DFT results

Task: estimate the PBEsol result for TaZrHfN$_{3}$ (space group P3m1).
Answer: density ρ 12.21 g/cm3, average nearest-neighbor distance 2.217 Å, lattice constant a 3.165 Å, lattice constant c 7.724 Å and average distance from the Ta site to its 6 nearest neighbors 2.201 Å

Task: estimate the PBEsol result for mercury(II) telluride (space group P6$_{3}$/mmc).
Answer: density ρ 9.876 g/cm3, average nearest-neighbor distance 3.025 Å, lattice constant a 4.173 Å, lattice constant c 7.317 Å and minimum distance from Hg to any other atom 3.025 Å
In the lab, HgTe (F-43m) shows a density of 8.17 g/cm³.